When interstitial Pd (Pd_{i}) diffusion in RuSi (space group Pm-3m, #221) is calculated with r²SCAN, the magnetic moment of Pd in the lowest-energy state is 0 Bohr magnetons, the relaxation volume in the lowest-energy state is 28.4 Å^3, the minimum Pd-Si distance in the ground state is 2.57 angstrom and the minimum Pd-Ru distance in the ground state is 2.65 angstrom.